Computed values

gas-phase dissociation C6H5I → Ph + I, parent molecule: iodobenzene by r2SCAN-D4//ωB97X-D3(BJ) (remark: not checked against measurements) => D_0 2.71 eV
monoclinic (P21/c) Hf0.5Zr0.5O2 with Gd on 6.25% of the cation sites and Ta on 6.25% of the cation sites, stress-free, one quasi-random Hf14Zr14Gd2Ta2O64 cell by DFT (LDA) (remark: not checked against measurements) => smallest pseudocubic lattice constant 5.080 angstrom, length of the middle pseudocubic axis 5.175 angstrom, longest pseudocubic lattice parameter 5.235 angstrom
gas-phase dissociative electron attachment e⁻ + TeEtF → TeF + C2H5⁻ by ωB97M-V//ωB97X-D3(BJ) (remark: not checked against measurements) => thermochemical onset at 0 K 2.45 eV
wurtzite-type GaN with magnesium substituted on 8.33% and tantalum on 4.17% of the cation sites, zero stress, one Ga₄₂Mg₄Ta₂N₄₈ special quasirandom structure (SQS) by DFT-HSE06 (remark: this method missed its lab check) => calculated E_gap (counting any defect levels) 3.14 eV
elementary step Al(N(CH₃)₂)F* → F* + Al(N(CH₃)₂)* on the Al/Rh termination of RhAl(110) by rev-vdW-DF2 (remark: this method puts whole depositions too far uphill) => reaction energy E_rxn, non-interacting separate adsorbates 1.04 eV
lone Sb atom on a substrate-free pristine 1H-TaS₂ single layer by r2SCAN+rVV10 on rev-vdW-DF2 geometries (remark: not checked against measurements; noisy, as this method makes the sheet falsely magnetic) => ΔE‡ for passage through the sheet, relative to the landing site 5.12 eV
4H-silicon carbide, Nᵢ–F_C pair, 4H polytype, charge +1, spin 1/2, on the hexagonal site of C, about Cs symmetry, nucleus: Si with 3 C at 1.85 to 1.89 Å and 1 N at 1.86 Å, 1.86 Å from the atom with the most spin, mean of 2 alike by DFT-HSE06 (remark: a lower, rearranged state exists; the isotropic part lacks core polarization) => ²⁹Si HFC A_xx (principal value of smallest magnitude) 1.69 MHz, ²⁹Si principal hyperfine coupling constant (intermediate in magnitude) 3.09 MHz, ²⁹Si HF tensor principal value A_ii (largest in magnitude) 4.25 MHz
gas-phase DEA pathway from SiCl₃(O₂CH) to the fragment anion O₂CH⁻ and its neutral counterpart SiCl₃ by CCSD(T)//ωB97X-D3(BJ) (remark: not checked against measurements) => thermochemical onset at 0 K 1.63 eV
Ge-substituted InGaZnO₄ (R3m, 25% of the In sublattice, 3.1×10²¹ cm⁻³), Ga/Zn layer-ordered crystal, periodic neutral dopants, pristine r2SCAN cell, no SOC by DFT-r2SCAN (remark: not checked against measurements) => v_doped/v_undoped (band velocity at the Fermi surface, supercell folding corrected) 0.99, unfolded spectral weight at the Fermi level 89 %, site-projected band weight on Ge (Fermi surface) 7.9 %, pre-doping band weight on the replaced atom at E_F 6.0 %
an isolated pair of neutral Li and Zn atoms, lowest electronic state found, head-on collision, by centre-of-mass energy by scalar-relativistic LDA (remark: not checked against measurements) => r_min at 1 eV 1.853 angstrom, r_min at 3 eV 1.536 angstrom, r_min at 10 eV 1.168 angstrom, r_min at 30 eV 0.880 angstrom, r_min at 100 eV 0.633 angstrom, r_min at 300 eV 0.432 angstrom
pentatitanium trisilicide in P6₃/mcm, Niᵢ diffusion by PBEsol on r2SCAN geometries (remark: not checked against measurements) => migration barrier E_m (∥ [001]) 0.32 eV, activation energy for migration in three dimensions 2.44 eV, solution energy at the highest saddle point, relative to bulk Ni 0.67 eV
bare (001) face of TiSi₂ in the C54 structure (Strukturbericht notation), reaction MoO2Cl2 → MoOCl* + O* + Cl* (in which further bonds part too), 1.57 nm² of surface per supercell by r2SCAN+rVV10 (remark: other bonds change too; the slab has a lower form) => Mo–O separation at the saddle point for the bond that breaks 2.81 angstrom, lower bound on the imaginary frequency of the transition state 102 1/cm, zero-point correction to the TS energy referenced to the separated reactants 0.02 eV
one Al atom on a free-standing h-BN sheet, one layer thick, with a 21.8° grain boundary built from 5-7 dislocation cores with N-N bonds by HSE06+rVV10 on r2SCAN+rVV10 geometries (remark: the same calculation in r2SCAN+rVV10 missed its lab check; the highest hop lies on one face, not in the crossing) => transition-state energy relative to the isolated atom, for passage through the sheet 0.25 eV, energy of the penetration transition state referenced to the adatom on the pristine sheet 0.57 eV
Ru(0001) with adsorbed (CH₃)₃CNH₂ by RPBE//rev-vdW-DF2 (remark: the same calculation in rev-vdW-DF2 missed its lab check) => adsorbate binding energy (negative = attractive) -0.30 eV, formation energy relative to CH₄(g), NH₃(g) and H₂(g) 3.02 eV
monoclinic ZrO2 in P21/c, vacancy of Zr, net spin 0 μB at charge 0 and 1 μB at charge -1 by DFT-HSE06 (remark: a lower electronic state was found; from an extrapolated curve; such values missed their lab check) => reorganisation energy λ for q = -1, starting at the q = 0 equilibrium geometry 4.19 eV
α-AlF3(01-12) with one added AlF3 unit, ligand transfer F* + SiCl2(CH3)2 → Cl* + SiFCl(CH3)2, which hands Cl to the added Al atom (originally bonded to 5 F), 1.92 nm² cell by r2SCAN+rVV10 (remark: not checked against measurements) => reactant adsorption energy before reaction (negative means binding) -0.96 eV, ΔE_rxn (separated reactants → separated products) -0.16 eV, energy of the adsorbed products relative to the separated reactants, before desorption -1.56 eV, energy change on desorption of the gaseous product 1.40 eV
gas-phase reaction InCl3(PH3) → InCl3 + PH3 by PBE0-D3(BJ) => In-P bond length to the leaving ligand in the reactant 2.703 angstrom, summed Wiberg-Mayer bond order to the departing ligand 0.49, relaxed force constant of the cleaved bond, before cleavage 57 N/m, q_Bader(LG), reactant (LG = leaving group) 0.20 e, ΔE_elec for dissociation into unrelaxed fragments 99 kJ/mol
interstitial molecular N₂ in low-density amorphous InGaZnO₄ (ρ = 5.24 g/cm³), void-adjacent site where it sits as molecular N₂ in charge state 0, neither N bonded to a metal, E_F at the CBM, relative to N₂ gas by DFT-HSE06 (remark: a learned potential made the glass; not checked against measurements; without dispersion; one site in one model) => E_form, charge state 0 0.00 eV
gaseous SiCl(NH2)3, name: triaminochlorosilane by ωB97M-V//ωB97X-D3(BJ) (remark: not checked against measurements; the ion is at best metastable) => adiabatic EA (anion relaxes to weakly associated fragments) -0.94 eV, negative-ion vertical detachment energy (ion made up of loosely held fragments) 3.05 eV
stack of orthorhombic Hf0.5Zr0.5O2 between TiN(111) electrodes with 5.6 more O per nm², interface #2 by DFT-PBEsol (remark: one small model of the interface; the same calculation in HSE06 failed its lab check on electron barriers) => hole injection barrier from the electrode Fermi level into the oxide valence band 3.24 eV
gaseous Zr(vinyl)(OMe)3, name: trimethoxo(vinyl)zirconium by r2SCAN-D4//ωB97X-D3(BJ) (remark: not checked against measurements) => vertical IP 8.40 eV, IP_ad 7.74 eV
H interstitial in amorphous In-Ga-Zn-O (In:Ga:Zn = 4:2:3), site-averaged by HISS (remark: a learned potential made the glass; not checked against measurements; only 10 of 24 sites gave a value; a larger cell would probably lower r2SCAN's barrier at most sites) => min. single-hop energy barrier for hydroxyl formation from H bound to metal, charge state -1 1.39 eV
Cu(111) clean surface, reaction AlMe3 → AlMe2* + Me* (dissociative adsorption), slab model with a 0.88 nm² lateral cell by r2SCAN+rVV10 => R(Al-C) in the transition-state geometry, bond broken 2.80 angstrom, lower bound on the imaginary frequency of the transition state 73 1/cm
ZB gallium(III) arsenide, point defect Fᵢ by DD-RSH-CAM => nearest-neighbour F–Ga distance, charge state +1 1.88 angstrom
amorphous SiO₂ surface model (OH coverage = 4.1 nm⁻²), band of the bend of OH bonded to Si (mixed with the Si-O stretch of OH bonded to Si; umbrella of SiH3 bonded to O; the 2nd highest in wavenumber of 3 such; one mode per cell) at the reacting site after the step O-H* + SiH3(NiPr2) → O-SiH3* + HNiPr2, computational cell 1.5 nm² in area by DFT-PBEsol (remark: not checked against measurements; one small patch, and a learned potential made the glass; the product may have lower forms; rough, from few k-points) => IR intensity per cell summed over both in-plane directions 75 km/mol
hydroxylated α-Al₂O₃(0001) surface (15.3 bridging OH nm⁻²), reaction OH* + aniline → NHPh* + H2O (surface group's replacement), slab model with a 1.37 nm² lateral cell by HSE06-D3(BJ)//r2SCAN+rVV10 (remark: not checked against measurements; the product isn't quite the equation's) => ΔE_rxn from the separated reactants to the separated products 2.58 eV, E(adsorbed products) − E(separated reactants), before desorption 1.41 eV, ΔE_des of the gaseous product 1.18 eV
wurtzite AlN with Sc on 41.7% of the cation sites, (0001) film at +2% biaxial strain, one quasi-random Al28Sc20N48 cell, single domain by r2SCAN+rVV10 (remark: not checked against measurements; functionals disagree widely) => piezoelectric modulus d33,f of a laterally clamped film along the surface normal 31.39 pm/V
gaseous ZrF2(OH)⁺, singlet, cation of: difluoro(hydroxo)zirconium by ωB97X-D3(BJ) => ZPE 0.468 eV, minimum harmonic frequency ω_min 121 1/cm, maximum harmonic vibrational wavenumber 3864 1/cm
2H-aluminum nitride, point defect Ge_N, net magnetization 2 μB (q = +3), 3 μB (q = +2) by DFT-r2SCAN (remark: one charge is never the lowest (negative U); a lower electronic state was found; such values missed their lab check) => reorganisation energy λ for q = +3, starting at the q = +2 equilibrium geometry 0.76 eV, Huang–Rhys factor for lattice relaxation after the charge-state change +2 → +3, evaluated in charge state +3 18, effective vibrational energy ħΩ of the charge +3 state along the +3/+2 configuration coordinate 34 meV, reorganisation energy λ for q = +2, starting at the q = +3 equilibrium geometry 2.58 eV, Huang–Rhys factor for lattice relaxation after the charge-state change +3 → +2, evaluated in charge state +2 51, effective vibrational energy ħΩ of the charge +2 state along the +3/+2 configuration coordinate 49 meV
Co(CO)₂ + F⁺ + 2e⁻ channel in the electron ionization of gas-phase CoF(CO)₂ by ωB97M-V//ωB97X-D3(BJ) (remark: not checked against measurements; the double hybrid and the other functionals disagree) => thermochemical onset at 0 K 22.12 eV
gaseous Mg(OAc), name: (acetato)magnesium by binary-encounter-Bethe (BEB) theory on Hartree-Fock orbitals with an ωB97M-V threshold (remark: not checked against measurements) => σ_ion (total, electron impact, 8 eV) 0.426 Å², σ_ion (total, electron impact, 10 eV) 1.05 Å², σ_ion (total, electron impact, 12 eV) 1.53 Å², σ_ion (total, electron impact, 15 eV) 2.32 Å², σ_ion (total, electron impact, 20 eV) 4.03 Å², σ_ion (total, electron impact, 30 eV) 6.71 Å²
diamond cubic silicon, point defect Rhᵢ, net magnetization 2 μB (q = +1), 1 μB (q = 0) by DFT-HSE06 (remark: such values missed their lab check) => reorganisation energy λ for q = +1, starting at the q = 0 equilibrium geometry 0.07 eV, Huang–Rhys factor for lattice relaxation after the charge-state change 0 → +1, evaluated in charge state +1 4.7, effective vibrational energy ħΩ of the charge +1 state along the +1/0 configuration coordinate 15 meV, reorganisation energy λ for q = 0, starting at the q = +1 equilibrium geometry 0.03 eV, Huang–Rhys factor for lattice relaxation after the charge-state change +1 → 0, evaluated in charge state 0 2.9, effective vibrational energy ħΩ of the charge 0 state along the +1/0 configuration coordinate 11 meV